First-principles data

Formula	Space group	Case	Theory	Remark	Result	experimental value
2H-ScCuO2	-	Mn substituting for Sc (Mn_Sc), 1-in-8 replacement	PBE0	doubtful	computed largest spacing between adjacent energy levels near the Fermi level 2.089 eV; computed HOMO-LUMO gap 2.089 eV	undoped ScCuO2 (phase not stated): optical gap = 3.3 eV
Ti12SnPb3	Imm2	-	PBEsol	-	longitudinal wave velocity of the polycrystalline aggregate 4.676 km/s; aggregate shear-wave velocity VS 2.166 km/s; Debye temperature derived from elastic moduli 278.4 K	-
Ti3MoC3	Cmcm	Si substituting for C (Si_C) (site 2 of 2), 1-in-12 replacement	HSE06	-	N(E) within ~0.4 eV of EF 0.243 states/eV per atom	-
SrAgCu	I-4m2	-	PET-MAD-S 1.6 (machine-learned potential)	-	bulk modulus B 49 GPa	-
ordered TaWS1.5Se2.5	P3m1	neutral S monovacancy (V_S) (site 2 of 3), 36-atom host supercell	MVS	-	N(E) within ~0.4 eV of EF 0.331 states/eV per atom	-
(311) BaB6 surface	Pm-3m	5.1 Å thick film	r2SCAN	-	ionization potential 3.02 eV	-
ordered In0.4Al0.6N	I-4m2	neutral Al antisite on the In site (Al_In), 50-atom cell, μi = μi(pure element)	MACE-MPA-0 (machine-learned potential)	-	E_f -2.93 eV	-
Sr3MnN3	Cmcm	Pt substituting for Mn, 1 in 4	CAM-B3LYP	doubtful: the result may owe much to the strain of another method's geometry	computed largest spacing between adjacent energy levels near the Fermi level 3.277 eV; computed HOMO-LUMO gap 3.277 eV	-
W3SiGe5	C2	-	r2SCAN	-	arithmetic mean of the Voigt and Reuss shear moduli 115.8 GPa; E_Hill 290.0 GPa; mixing energy relative to WSi2 and WGe2 in the P6222 structure 16.43 meV atom⁻¹; Poisson's ratio (Hill) 0.252; longitudinal wave velocity of the polycrystalline aggregate 5.449 km/s; aggregate shear-wave velocity VS 3.137 km/s	-
EuCoRuSi2	I-4m2	-	PBEsol	-	bulk modulus B 129 GPa	-
Mg4Au2Ag3	P-3m1	Pd substituting for Ag (Pd_Ag) (14-fold site), 1-in-12 replacement	PBEsol	-	N(E) within ~0.4 eV of EF 0.281 states/eV per atom	-
Li2HfCl6	-	Br substituting for Cl (Br_Cl) in a sheet, 1-in-24 replacement	HSE06	-	computed largest spacing between adjacent energy levels near the Fermi level 5.356 eV; computed HOMO-LUMO gap 5.356 eV	-
CsCaInBr6	P312	(11-20) surface, 7.2 Å film	r2SCAN+D4	-	ionization potential 7.06 eV	-
perovskite ScVO3	-	-	PBEsol	-	atomic volume 9.9 Å³ per atom	-
In3GaAl4P8	P3m1	Ge substituting for Al (site 2 of 4), 1 in 12	r2SCAN	-	lattice parameter a 3.981 Å; unit cell dimension c 26.16 Å; ⟨d⟩ from the doped site to its 4 NNs 2.455 Å; relative variation of the volume per atom 0.213 %	-
(111) Cu3Au-type TiIr3 surface	-	4.4 Å thick film	HSE06	doubtful	N(E) within ~0.2 eV of EF 0.479 states/eV per atom	-